DFT results

cubic Ni3SrP3 (Pm-3n); r2SCAN; unscreened free-carrier plasma energy ħω_p 4.28 eV; ħω of the lowest plasmon 3.34 eV; transparency bandwidth above the plasmon resonance 0.00 eV; plasmonic figure of merit −ε′/ε″ at 633 nm 1.4; solar absorptance αs (opaque) 32 %; luminous transmittance of a 10 nm thick film 39 %
tetragonal GaIr2BaGe (I4mm); r2SCAN; N_5d(EF) of Ba in states/(eV·Ba atom) 0.37; N_5d(EF) of Ir in states/(eV·Ir atom) 0.34; N_4s(EF) of Ga in states/(eV·Ga atom) 0.070; N_4p(EF) of Ga in states/(eV·Ga atom) 0.22; N_4s(EF) of Ge in states/(eV·Ge atom) 0.045; N_4p(EF) of Ge in states/(eV·Ge atom) 0.23